HSE06-D3(BJ)//r2SCAN+rVV10 predicts that the reaction O-[C3H9Si]* + Hf(MeCp)2Me2 → O-Hf(MeCp)2Me* + [C3H9Si]Me (Hf(MeCp)2Me2 = dimethylbis(methylcyclopentadienyl)hafnium) at a full inhibitor layer of (dimethylamino)trimethylsilane (bound by SiMe3(NMe2) + H* → SiC3H9* + C2H7N; 2.8 per nm²) on amorphous SiO<sub>2</sub> with 4.1 OH/nm² (1.45 nm² supercell) (remark: not checked against measurements; a higher saddle may lie on the way; one patch of a glass that a learned potential made; the slab has a lower form) has a TS energy relative to separated reactants of 2.53 eV and a transition-state energy relative to the adsorbed state of 3.25 eV.